DFT results

one Al atom on free-standing monolayer 1T-ZrS2 with one S vacancy in the upper face by HSE06+rVV10 on r²SCAN+rVV10 geometries (remark: the same calculation in r2SCAN+rVV10 missed its lab check) -> E_bind at the most favourable binding site, free-atom reference, positive when bound 2.79 eV, saddle-point energy for passing through, measured from the free-atom limit -0.96 eV, most favorable site energy, adatom on the perfect sheet as reference -0.56 eV, energy at the top of the pass-through path measured from the adatom state on the pristine monolayer 1.27 eV
Y adatom on a free-standing graphene monolayer with one missing C atom by rev-vdW-DF2 on r²SCAN+rVV10 geometries (remark: the same calculation in r2SCAN+rVV10 missed its lab check) -> E_bind at the most favourable binding site, free-atom reference, positive when bound 6.34 eV, saddle-point energy for passing through, measured from the free-atom limit -1.02 eV, most favorable site energy, adatom on the perfect sheet as reference -4.65 eV, energy at the top of the pass-through path measured from the adatom state on the pristine monolayer 0.68 eV